First-principles data

With rev-vdW-DF2, we obtain for Me-amd adsorbed on Al/Ni-terminated NiAl(110) (Me-amd: N,N'-dimethylacetamidinate) a minimum adsorbate–surface N–Al distance of 1.97 angstrom, a r_max(C–N), adsorbate-internal bonds of 1.47 angstrom and a r(C–C) within the adsorbate of 1.51 angstrom.